Formula & Symmetry & Case & Theory & Remark & Result \\
\hline
ordered Hf₀.₅Zr₀.₅O₂ & P1̄, no. 2 & Ta atom occupying a Hf lattice site (TaHf), ordered phase of the alloy & r²SCAN & the spin is unsure & unpaired-electron count n_unp at a net charge of +1 0.0; unpaired-electron count n_unp at a net charge of 0 1; unpaired-electron count n_unp at a net charge of -1 2; local magnetic moment on the Ta atom in charge state 0, within its PAW sphere 0.59 μ_B; local magnetic moment on the Ta atom in charge state -1, within its PAW sphere 1.02 μ_B \\
(112̄0)-oriented 180° domain wall in GaP with the wurtzite structure & - & armchair inversion domain boundary & r²SCAN+rVV10 & not checked against measurements & σ_DW 314.6 mJ/m²; domain-wall migration barrier per unit area 297.6 mJ/m²; activationless field for motion of the whole domain wall at 0 K 35 MV/cm; domain-to-domain polarization change, ΔP 189.3 μC cm⁻² \\